P63/mmc Ho(0001) on P63mc AlN(0001)B, fit 2; r2SCAN+rVV10 (remark: this method failed a lab check: work of separation); work of interfacial separation 3.69 J/m2
InGaAs2(110)–TiGe2 interface; DFT-r2SCAN; specific interface energy γ_i 0.838 J/m2
cubic GeTe(111)/GeS(100) interface; r2SCAN+rVV10 with HSE06 band edges; valence band offset (GeTe relative to GeS) 1.30 eV; conduction band offset (GeTe relative to GeS) -0.108 eV
yttrium scandium boride YSc2B6 (P6/mmm); DFT-r2SCAN; heat of formation -0.80 eV/atom